Simulation summary

polar Pca21 HfO2 containing 12.5 Y atoms per 100 cation sites and 3.12 compensating vacancies per 100 O sites (dopants successively filling adjacent cation sheets normal to [001]), free of stress, Hf28Y4O62 per cell, coherent 180° polarization switching through the tetragonal (t) phase | PBEsol (remark: a more distorted form of the stress-free polar phase is lower) | Ps = ΔP/2 along the c axis: 41.6 μC/cm2
polar orthorhombic (Pca21) ZrO2 with uncompensated vacancies on 3.12% of the O sites, (001) film at +2% biaxial strain, Zr32O62 cell, uniform polarization reversal with the polar and spacer layers swapping roles | r2SCAN+rVV10 (remark: not checked against measurements; an electronic state is unsure) | Ps = ΔP/2 along the c axis: 47.2 μC/cm2
Zn0.67Mg0.33O (wurtzite), Sc content 4.17% of cation sites, compensating cation vacancies 2.08% of cation sites, zero pressure, single Zn29Mg16Sc2O48 SQS realization, uniform (no nucleation or domain walls) switching through the layered hexagonal structure | PBEsol | Ps = ΔP/2 along the c axis: 75.8 μC/cm2
wurtzite GaN with 33.3% Gd on the cation sublattice, Ga32Gd16N48 SQS (one configuration), (0001) film strained biaxially by -2%, homogeneous +P to -P or reverse switching through the layered hexagonal structure | LDA | Ps = ΔP/2 along the c axis: 119.9 μC/cm2
polar orthorhombic (Pca21) Hf0.5Zr0.5O2, (101) film at 0% biaxial strain, one quasi-random Hf16Zr16O64 cell, uniform polarization reversal with the polar and spacer layers swapping roles | PBEsol (remark: not checked against measurements) | Ps = ΔP/2 along the c axis: 54.5 μC/cm2
vacancy-compensated Mg-doped wurtzite AlN (Mg on 18.8% of cation sites, vacancies on 6.25% of N sites), zero pressure, single Al39Mg9N45 SQS realization, uniform (no nucleation or domain walls) switching through the layered hexagonal structure | r2SCAN+rVV10 | Ps = ΔP/2 along the c axis: 111.3 μC/cm2 | mean distance moved by the anions relative to the cations: 1.080 Å | effective charge of an anion over its travel: -2.99 e